Ga4AuTi5 (#123) was studied in DFT (r2SCAN), where its magnetic moment per atom equals 0.00 μB/atom.

Within DFT (r2SCAN), Fe7Ni (I4/mmm) is found to have a magnetic moment per atom of 2.48 μB/atom.

MoTi2Hf (#71) was studied in DFT (r2SCAN), where its magnetic moment per atom equals 0.00 μB/atom.

LiUSn2S5 (Cmc21) was studied in r²SCAN+rVV10, where its magnetic moment per atom equals 0.00 μB/atom.

Within r²SCAN+U+rVV10, V2Tl3Cl9 (#8) is found to have a magnetic moment per atom of 0.14 μB/atom.

MgNb4Se8 (C2/m) was studied in DFT (r2SCAN), where its magnetic moment per atom equals 0.00 μB/atom.

Within DFT (r2SCAN), Ni5Ca (#191) is found to have a magnetic moment per atom of 0.43 μB/atom.

Within r²SCAN+U, Mn7SbO8(AsO4) (Imma) is found to have a magnetic moment per atom of 0.24 μB/atom.

Co2RhSe6 (C2/m) was studied in DFT (r2SCAN), where its magnetic moment per atom equals 0.00 μB/atom.

Co2HfSc2 (#15) was studied in DFT (r2SCAN), where its magnetic moment per atom equals 0.00 μB/atom.

RuCsBr6 (#216) was studied in r²SCAN+rVV10, where its magnetic moment per atom equals 0.00 μB/atom.

Within r²SCAN+rVV10, CoLa3Te (#62) is found to have a magnetic moment per atom of 0.00 μB/atom.

Within r²SCAN+U, V3UO10 (#2) is found to have a magnetic moment per atom of 0.00 μB/atom.

Within r²SCAN+U, MnTiO4 (P2/c) is found to have a magnetic moment per atom of 0.00 μB/atom.

Ag2NiVSe4 (P-42m) was studied in r²SCAN+rVV10, where its magnetic moment per atom equals 0.00 μB/atom.

Fr2CuMnCl6 (I4/mmm) was studied in r²SCAN+U+rVV10, where its magnetic moment per atom equals 0.40 μB/atom.